Calculations on the Zr2Mo3Si4 (010) surface in P2_1/c (10.1 Å thick layer) with hybrid DFT (HSE06) (remark: doubtful: it includes the strain energy of another functional's geometry) yield a surface energy per unit area of 2.42 J/m².
With DFT (PBEsol), we obtain for the (11-20) surface of IrF3 in R-3c (4.9 Å film) a surface energy per unit area of 1.19 J/m².
Calculations on the (010) surface of CdHg2Te3 in Cc (13.8 Å film) with r2SCAN+D3(BJ)-ATM+SOC (remark: doubtful: it includes the strain energy of another functional's geometry) yield a surface energy per unit area of 0.29 J/m².
With DFT (LDA), we obtain for the BaMg5Pt2 (010) surface in Immm (8.2 Å thick layer) (remark: doubtful: it includes the strain energy of another functional's geometry) a surface energy per unit area of 0.83 J/m².
Calculations on the Sc6Ag5Sn (001) surface in Immm (21.7 Å thick layer) with DFT (PBEsol) yield a surface energy per unit area of 1.29 J/m².
With WC, we obtain for the Pt7Ag2 (0001) surface in P-31m (6.9 Å thick layer) (remark: doubtful: it includes the strain energy of another functional's geometry) a surface energy per unit area of 1.59 J/m².
With hybrid DFT (HSE06), we obtain for the YIrSi (010) surface in Pnma (4.2 Å thick layer) (remark: doubtful: it includes the strain energy of another functional's geometry) a surface energy per unit area of 1.67 J/m².
Calculations on the CsLiPbSe2 (110) surface in C2/m (8.6 Å thick layer) with MS1 (remark: doubtful: it includes the strain energy of another functional's geometry) yield a surface energy per unit area of 0.20 J/m².
With PBEsol+D3(BJ), we obtain for the Au5Ag4Ge (101) surface in P4/mmm (5.7 Å thick layer) (remark: doubtful: it includes the strain energy of another functional's geometry) a surface energy per unit area of 1.78 J/m².
Calculations on the HfCoSi (100) surface in I4/mmm (5.5 Å thick layer) with hybrid DFT (HSE06) (remark: doubtful: it includes the strain energy of another functional's geometry) yield a surface energy per unit area of 2.67 J/m².
With DFT (PBEsol), we obtain for the Zn4Al3 (0001) surface in P6_3/m (6.9 Å thick layer) a surface energy per unit area of 0.68 J/m².
With r2SCAN+rVV10, we obtain for the Pb2Ti3O8 (110) surface in C2/m (5.3 Å thick layer) a surface energy per unit area of 0.83 J/m².